Calculated properties

| compound | space group | case | theory | remark | result |
|---|---|---|---|---|---|
| Pt2CuGa | I4/mmm | - | hybrid DFT (HSE06) | doubtful: it includes the strain energy of another functional's geometry | heat of formation -0.65 eV/atom |
| half-Heusler BiNiZr | - | - | HISS | - | atomic volume 19.8 Å^3/atom |
| MgCdZn2Se4 | P3m1 | neutral Mg-on-Cd antisite, 32-atom cell, from the pure elements | hybrid DFT (HSE06) | - | E_form -1.37 eV |
| Ru2GdB2 | Fddd, No. 70 | - | LDA+U | - | average DOS within approximately ±0.2 eV of the Fermi level 0.394 states/eV per atom; spin polarization near the Fermi level 0.88 %; maximum local spin moment 6.911 μB |
| HgNa3F6 | R3, No. 146 | neutral Vac_Na defect (site 1 of 3), 30-atom cell, from the pure elements | DFT (PBEsol) | - | E_form 5.60 eV |
| ordered WSTe0.25Se0.75 | Cm, No. 8 | - | r2SCAN+D3(BJ) | - | conduction-band effective mass 0.41 m₀ |
| Al2AuCa | Cmcm, No. 63 | - | DFT (PBEsol) | - | calculated energy band gap 0.00 eV |
| Al8Cu2IrRu | C222, No. 21 | neutral Vac_Cu defect (next to 8 Al and 2 Ru), 36-atom cell | hybrid DFT (HSE06) | - | average DOS within approximately ±0.4 eV of the Fermi level 0.308 states/eV per atom |